Calculated properties

* amorphous mixed oxide of indium, gallium and zinc in the atomic proportions 1:3:6, O atom (of those within 4 Å) whose 1s level changes most at an O vacancy holding one H (charge -1; with two electrons trapped on metals): LAK on r2SCAN geometries (remark: such values missed their lab check; a learned potential made the glass; some sites may ionize in a larger cell; some sites aren't minima in HSE06; some sites include a lasting rearrangement of the glass; most sites are probably less stable than at charge +1) ¹⁷O NMR quadrupolar coupling magnitude abs(C_Q), averaged over 12 sites 3.00 MHz, minimum magnitude of the ¹⁷O quadrupolar coupling constant C_Q over 12 sites 0.95 MHz, upper end of the range of ¹⁷O C_Q magnitudes across 12 sites 4.96 MHz, site-to-site variation in the absolute ¹⁷O quadrupole coupling constant C_Q (1σ, 12 sites) 1.50 MHz
* Mn in the fcc-Cu Σ9(111)/(-1-15)[1-10] asymmetric tilt GB, areal solute density 1/1.00 nm⁻²: r²SCAN (remark: this method missed its lab check) E_seg at the most favorable segregation site, relative to a substitutional site in bulk Cu (negative if bound) -0.26 eV
* GeH4 adsorbate on a substrate-free MoS2 monolayer, adsorbed without dissociation, 0.72/nm²: r2SCAN+rVV10 (remark: not checked against measurements) energy of adsorption, negative when adsorption is favorable -0.18 eV
* gas-phase dissociative electron attachment e⁻ + TiMeF3 → TiMeF2⁻ + F: r2SCAN-D4//ωB97X-D3(BJ) (remark: not checked against measurements; a ground state's spin is unsure) thermochemical threshold at 0 K 5.56 eV
* SiO2 on a Si(111) substrate (model #2), Si dangling bond (backed by three Si, a centre of the Pb family) near the interface, distance from interface 1 into the Si: 1.6 Å: HSE (remark: one site in one model; this method failed its lab check) vertical (Franck–Condon) transition level from charge state +1 to 0, above E_V of Si 0.30 eV, Franck-Condon shift in the final state of the +1 → 0 charge transition 0.24 eV, vertical (Franck–Condon) transition level from charge state 0 to +1, above E_V of Si -0.16 eV, Franck-Condon shift in the final state of the 0 → +1 charge transition 0.23 eV, 1D configuration coordinate offset ΔQ, charge states +1/0 2.3 amu^½ Å
* tetragonal P42/nmc Hf0.5Zr0.5O2 with In and Nb substituting 12.5% and 12.5% of the cations, respectively, fully relaxed, single Hf12Zr12In4Nb4O64 SQS: HSE06 on r2SCAN+rVV10 geometries (remark: the same calculation in r2SCAN+rVV10 missed its lab check) total energy difference with respect to the polar Pca2_1 polymorph 30.0 meV per formula unit
* gas-phase reaction HfI4 → HfI3 + I: ωB97M(2)//PBE0-D3(BJ) (remark: not checked against measurements) molar enthalpy of reaction at 298 K 360.2 kJ/mol
* 2×1-reconstructed silicon (001) surface passivated with hydrogen, reaction GeH3SiH3(g) + H* → GeH3* + SiH4(g) (exchange with a surface group; the molecule's Ge atom gives one of its own H atoms to the leaving group, and takes the surface's) at a surface Ge atom next to Ge, 2.36 nm² supercell: r2SCAN+rVV10 reaction-induced change in the cell's outward surface dipole, with any gaseous byproduct removed, relative to the surface before the step 0.02 e Å